When CuIn5Se8 (P-42m) is calculated with r2SCAN+rVV10, the rms thermal displacement of Cu atoms parallel to c at 298 K is 0.150 Å, the root-mean-square displacement of copper perpendicular to the c axis at 298 K is 0.162 Å, the rms thermal displacement of In atoms parallel to c at 298 K is 0.121 Å, the root-mean-square displacement of indium perpendicular to the c axis at 298 K is 0.118 Å, the rms thermal displacement of Se atoms parallel to c at 298 K is 0.113 Å and the root-mean-square displacement of selenium perpendicular to the c axis at 298 K is 0.122 Å.
When hafnium(IV) oxide (Pmn2_1, No. 31) is calculated with r2SCAN, the Hf a-axis RMS displacement at 298 K is 0.054 Å, the root-mean-square displacement of hafnium atoms along b at 298 K is 0.054 Å, the rms thermal displacement of Hf atoms parallel to c at 298 K is 0.055 Å, the O a-axis RMS displacement at 298 K is 0.071 Å, the root-mean-square displacement of oxygen atoms along b at 298 K is 0.067 Å and the rms thermal displacement of O atoms parallel to c at 298 K is 0.075 Å.
We ran r2SCAN+rVV10 on BI3 (P63/m) and found that its rms thermal displacement of B atoms parallel to c at 298 K is 0.182 Å, its root-mean-square displacement of boron perpendicular to the c axis at 298 K is 0.170 Å, its rms thermal displacement of I atoms parallel to c at 298 K is 0.234 Å and its root-mean-square displacement of iodine perpendicular to the c axis at 298 K is 0.187 Å.
We ran r2SCAN on Ta3Ge (I-4) and found that its rms thermal displacement of Ta atoms parallel to c at 298 K is 0.064 Å, its root-mean-square displacement of tantalum perpendicular to the c axis at 298 K is 0.063 Å, its rms thermal displacement of Ge atoms parallel to c at 298 K is 0.065 Å and its root-mean-square displacement of germanium perpendicular to the c axis at 298 K is 0.068 Å.